Simulation summary

Calculations on a (001) slab of copper (Cu) (8.9 Å slab) with r2SCAN+rVV10 yield a surface energy per unit area of 2.05 J/m^2. In the lab, Cu (Fm-3m) shows a mean surface energy of 1.65 J/m².

Calculations on AlIn2Ga3As6 in Cm with MACE-MPA-0 (machine-learned potential) yield a V/N of 25.6 Å³ per atom.

With DFT (PBEsol), we obtain for a neutral vacant nitrogen site in ordered Ta₀.₅Nb₀.₅N in P6̄m2, no. 187 (48-atom simulation cell, with respect to the elemental phases) an E_f of 2.98 eV.

Calculations on ZrPtSi(001) surface in Pnma, no. 62 (18.8 Å slab) with rev-vdW-DF2 yield a work function of 4.19 eV.